Calculated properties

[r²SCAN ΔSCF] InGaZnO₄ in a low-density amorphous state at 4.75 g/cm³, O atom (of those within 4 Å) whose 1s level changes most at an O vacancy holding one H (charge +1) (remark: not checked against measurements; a learned potential made the glass; some sites include a lasting rearrangement of the glass): scatter (1σ) of the core-level O 1s binding-energy shift (over 24 sites) = 0.35 eV
[HSE06 ΔSCF on r²SCAN geometries] amorphous indium gallium oxide with an atomic In:Ga ratio of 3:1, O atom (of those within 4 Å) whose 1s level changes most at an O vacancy (charge +2) (remark: not checked against measurements; a learned potential made the glass; some sites aren't minima in HSE06; some sites include a lasting rearrangement of the glass): scatter (1σ) of the core-level O 1s binding-energy shift (over 35 sites) = 0.42 eV
[HSE06 ΔSCF on r²SCAN geometries] amorphous oxide with a metal composition of In:Ga:Zn = 5:1:6, O atom (of those within 4 Å) whose 1s level changes most at an O vacancy holding one H (charge +1) (remark: not checked against measurements; a learned potential made the glass; some sites include a lasting rearrangement of the glass): scatter (1σ) of the core-level O 1s binding-energy shift (over 21 sites) = 0.41 eV
[HSE06 ΔSCF on r²SCAN geometries] amorphous oxide with a metal composition of In:Ga:Zn = 2:3:1, O atom (of those within 4 Å) whose 1s level changes most at an O vacancy holding one H (charge -1; with two electrons trapped on metals) (remark: not checked against measurements; a learned potential made the glass; some sites may ionize in a larger cell; some sites aren't minima in HSE06; some sites include a lasting rearrangement of the glass; most sites are probably less stable than at charge +1): scatter (1σ) of the core-level O 1s binding-energy shift (over 30 sites) = 0.53 eV